Simulation summary

Q: What does DFT-r2SCAN give for Mn4H3 in P-42m?
A: The maximum magnetic moment on an individual atom is 3.00 Bohr magnetons, the saturation magnetisation μ_0M_s is 0.00 T, the modulus of the electron spin polarization P(E_F) is 0.00 % and the energy change from FM to the most stable non-FM ordering is -124 meV per magnetic atom.

Task: estimate the r²SCAN+rVV10 result for Ti2Al2Mn5K3O18 in P1 (remark: the magnetic order is undecided).
Answer: maximum magnetic moment on an individual atom 3.13 Bohr magnetons, saturation magnetisation μ_0M_s 0.00 T and energy change from FM to the most stable non-FM ordering -26 meV per magnetic atom

Q: What does DFT-r2SCAN give for LiFeAu2Al2 in P-3m1?
A: The maximum magnetic moment on an individual atom is 2.79 Bohr magnetons, the saturation magnetisation μ_0M_s is 0.00 T, the modulus of the electron spin polarization P(E_F) is 0.00 % and the energy change from FM to the most stable non-FM ordering is -9 meV per magnetic atom.

Q: What does DFT-r2SCAN give for Ag11Mg11Fe3AlO3F39 in P1 (remark: the magnetic order is undecided)?
A: The maximum magnetic moment on an individual atom is 3.74 Bohr magnetons, the saturation magnetisation μ_0M_s is 0.07 T and the energy change from FM to the most stable non-FM ordering is -317 meV per magnetic atom.